Calculated properties

wurtzite ZnO (P63mc), Sb on Zn's site, charge +2, spin 1/2, about C3v symmetry | DD-PBE0 on HSE06 geometries (remark: this charge is never the stable one) | total oxygen spin population: 0.71 electrons | total antimony spin population: 0.23 electrons | total zinc spin population: 0.06 electrons
a shorted capacitor of polar (Pca21) ZrO2 (111) between W(111) electrodes, 6 cation planes thick, bcc W strained to fit the film, abrupt single-domain model, polarization counted from cubic fluorite | r2SCAN+rVV10 (remark: this method missed its lab check; the electrode is strained by up to 7.2%; includes any change in the interface's bonding) | ΔφBn on switching P from pointing toward the electrode to pointing away from it: -0.17 eV | change in electron Schottky barrier height on polarization reversal, scaled to a thick film (P away from minus toward the electrode): -0.15 eV | effective charge-screening length l_eff: -0.021 Å